DFT results

We ran r²SCAN+rVV10 on the reaction Mg-O + HF → Mg-F + H-O of one molecule with one Mg-O bond in amorphous MgAl2O4 (at one 2.12 Å bond picked for a low product, with the attacked Mg bonded to 5 O, and the leaving O to 1 Al and 3 Mg at angles of 83°, 88° and 128° to the bond, in the product) (remark: a learned potential made the glass; other bonds change too; the molecule falls apart with no barrier; the attacked bond doesn't fully break) and found that its interatomic distance from the attacked Mg center to the leaving-group O is 2.23 Å, its r(Mg_attacked–F_molecule) is 1.91 Å, its interatomic distance between the reacting molecule's F and the migrating H is 2.69 Å and its internuclear distance r from the migrating H to the leaving-group O is 0.98 Å.

We ran r²SCAN+rVV10 on the reaction Mg-O + NH3 → Mg-NH2 + H-O of one molecule with one Mg-O bond in a-CaMgSi2O6 (at one 2.1 Å bond picked for a low transition state, with the attacked Mg bonded to 5 O, and the leaving O to 1 Si, 2 Mg and 1 Ca at angles of 94°, 96° and 163° to the bond, in the product) (remark: a learned potential made the glass; other bonds change too) and found that its interatomic distance from the attacked Mg center to the leaving-group O is 2.71 Å, its r(Mg_attacked–N_molecule) is 2.07 Å, its interatomic distance between the reacting molecule's N and the migrating H is 2.45 Å and its internuclear distance r from the migrating H to the leaving-group O is 1.07 Å.